{"formula": "FrCsKLaI6", "sg": "F-43m", "xc": "PET-MAD-S 1.6+D3(BJ) (machine-learned potential)", "remark": "doubtful: the cell and its end members may not have kept one structure", "mixing energy relative to Fr2KLaI6 and Cs2KLaI6 in the Fm-3m structure [meV/atom]": 0.442}